Simulation summary

PtFeLaGe2 [I-4m2] by MACE-MPA-0 (machine-learned potential) => V/N 19 Å³ per atom
NbVO4 [Cmmm], -1.6% (001) biaxial strain by PBEsol => total magnetic moment per atom 0.3 Bohr magnetons per atom
ordered In0.5Ga0.5P0.5Sb0.5 [P3m1], -2% (0001) biaxial strain by r²SCAN+D3(BJ) => density of states within about 0.2 eV of the Fermi energy 0.150 states/eV per atom, average vF 3.448 10⁵ m/s
Tl3I2Br [P-6m2] by PBE (remark: without LO-TO splitting) => highest Γ-point phonon frequency 88 cm⁻¹